4H-carborundum, carbon self-interstitial neighboring a vanadium atom occupying a silicon lattice site, 4H polytype, charge 0, spin 1/2, on the quasi-cubic site of Si, about Cs symmetry, nucleus: C with 1 C at 1.34 Å, 2 Si at 1.85 Å and 1 V at 2.04 Å, 2.04 Å from the atom with the most spin | DD-PBE0 on HSE06 geometries | isotropic HFCC for ¹³C -18.8 MHz | b(¹³C) (where A∥ = a + 2b) 8.08 MHz | N↑ − N↓ in the atom's Voronoi cell 0.043 electrons
C (carbon) (Fd-3m, #227), substitutional sulfur neighboring substitutional sulfur, charge +1, spin 1/2, about C2h symmetry, nucleus: C with 4 C at 1.52 to 1.55 Å, 3.91 Å from the atom with the most spin, mean of 4 alike | DD-PBE0 on HSE06 geometries | isotropic HFCC for ¹³C 6.77 MHz | b(¹³C) (where A∥ = a + 2b) 0.69 MHz | N↑ − N↓ in the atom's Voronoi cell 0.007 electrons